Compound	Space group	Case	Theory	Remark	Result
Li3H3N2	Pm	neutral H vacancy defect (VH) (site 1 of 2), periodic cell with 32 atoms	r2SCANh	-	calculated largest Eg near the Fermi energy 2.155 eV; calculated energy gap between occupied and unoccupied states 0.000 eV; net spin magnetisation per cell 1 Bohr magnetons; largest on-site spin moment 0.568 Bohr magnetons
GaIn2Sc2N5	Immm	-	HSE06	-	calculated largest Eg near the Fermi energy 2.010 eV; calculated energy gap between occupied and unoccupied states 2.010 eV
Ga4Al3Sb7	P1	neutral Al-on-Ga antisite (site 2 of 2), 28-atom cell	HSE06	-	calculated largest Eg near the Fermi energy 1.406 eV; calculated energy gap between occupied and unoccupied states 1.406 eV
Al3In2PAs4	R3m	Mg substituting for In (MgIn) (site 2 of 2), on 1 of 8 sublattice sites	HSE06	-	calculated largest Eg near the Fermi energy 1.325 eV; calculated energy gap between occupied and unoccupied states 0.000 eV
InBa2O3Br	P4/nmm	neutral O vacancy defect (VO) (next to 1 In), periodic cell with 28 atoms	DD-RSH-CAM	-	calculated largest Eg near the Fermi energy 1.985 eV; calculated energy gap between occupied and unoccupied states 1.985 eV
Eu2CoS2Te2O14	P-1	Se substituting for O (site 7 of 7), 1 in 28	r²SCAN	doubtful	calculated largest Eg near the Fermi energy 1.014 eV
Bi2Si3O9	P63/m	Mn substituting for Si (MnSi), on 1 of 6 sublattice sites	PBEsol	doubtful	calculated largest Eg near the Fermi energy 0.639 eV
Mo2S2SeTe	P-6m2	neutral Te-on-S antisite (site 1 of 2), 36-atom cell	PBE0-1/3	-	calculated largest Eg near the Fermi energy 1.472 eV; calculated energy gap between occupied and unoccupied states 1.472 eV